Simulation summary

According to rev-vdW-DF2, CHOH adsorbate on Ir(211) predosed with 1.6 hfac per square nanometre (1.82 nm² cell, hfac: hexafluoroacetylacetonate) has a shortest C-Ir distance (adsorbate C, surface Ir) of 2.09 Å, a C–H bond length in the adsorbate of 1.10 Å, a C–O bond length in the adsorbate of 1.35 Å and an O–H bond length in the adsorbate of 0.98 Å.